Crystal, System, Functional, Remark, Change in work function on coating [eV]
"bare WC(0001), ending in W", "ordered monolayer of the amine C18H39N (R-NH2 → RNH2*, R = octadecyl), 5.47 molecules/nm², 2 per cell", rev-vdW-DF2, this kind of calculation missed its lab check; such changes were mostly too negative, -3.06